First-principles data

| crystal | symmetry | system | theory | remark | EA [eV] | experiment |
|---|---|---|---|---|---|---|
| SnSe2 (tin diselenide) | I-42d | (1 1 0)-oriented surface, t_film = 22.3 Å | r²SCAN | - | 4.85 | SnSe2 (P-3m1): electron affinity 5.18 eV (n-type) |
| GaInSe2 | - | neutral Se-site vacancy (next to 3 Ga) in a sheet, supercell of 36 atoms at an in-plane biaxial strain of +2% | HSE06@PBE | doubtful | 4.83 | - |
| ScYN2(0 1 0) surface | C2/m | t_film = 6.6 Å | GGA-PBEsol | - | 2.17 | - |
| Pt2Se3Te | - | isolated sheet | GGA-PBE | doubtful | 4.43 | - |
| Zn4CdS5(11-20) surface | R3m | t_film = 5.8 Å | GGA-PBE | - | 3.16 | - |
| Li2CN2 (lithium cyanamide) | I4/mmm | (1 0 0)-oriented surface, t_film = 3.7 Å | PBE0@PBE | - | 0.90 | - |
| Sn3S2Se4 | Cm | isolated sheet, thickness of 2 layers | HSE06@PBE | doubtful | 5.26 | - |
| Zr2HfSe6 | R-3 | isolated sheet, thickness of 2 layers | GGA-PBE | - | 5.18 | - |
| SnSi2(1 0 0) surface | I-4m2 | 6.2 Å layer with hydrogen surface passivation | SCAN | - | 3.61 | - |
| Cd2SbPS6 | - | sheet | r²SCAN+D3(BJ) | doubtful | 4.48 | - |
| antifluorite Mg2Sn | Fm-3m | (111) surface, 3.9 Å film | revPBE | - | 3.44 | - |
| In4AlAs5 | Cm | (010) surface, 8.6 Å film | GGA-PBEsol | - | 4.11 | - |
| B2 cesium iodide(1 1 0) surface | - | t_film = 15.9 Å | rSCAN | - | 1.10 | CsI (Pm-3m): electron affinity 0.1 eV |
| CuAgAs2S2(1 0 0) surface | Pmn2_1 | t_film = 3.9 Å | PBE+D3 | - | 4.80 | - |
| Si3Ge2C3(1 1 0) surface | Fmm2 | t_film = 4.7 Å | GGA-PBEsol | - | 4.40 | - |
| Hg2ZnTe3 | Imm2 | (010) surface, 6.9 Å film | r²SCAN | - | 3.91 | - |
| Cd2SnO4 | Pbam | (010) surface, 14.9 Å film | GGA-PBEsol | - | 5.41 | - |
| gallium antimonide-I(1 1 0) surface | - | t_film = 13.2 Å | HSE | - | 3.89 | electron affinity 4.06 eV (single crystal, (110) face, photoelectric threshold minus gap) |
| Sn2TiS6 | C2/m | isolated sheet, 1-layer-thick film | r²SCAN | - | 5.83 | - |
| Hf2S3Se | Cm | sheet, 1 layer | HSE | - | 4.91 | - |
| PbBrI | R3m | sheet, 2 layers | DFT-LDA | doubtful | 3.90 | - |
| wurtzite aluminum phosphide(11-20) surface | P6_3mc | t_film = 7.7 Å | GGA-PBEsol | - | 4.08 | - |
| hexagonal-diamond germanium(10-11) surface | - | 7.7 Å layer with hydrogen surface passivation | GGA-PBE | - | 3.34 | - |
| GeSe2 | I-42d | (110) surface, 10.7 Å film | HSE06@PBE | - | 4.45 | - |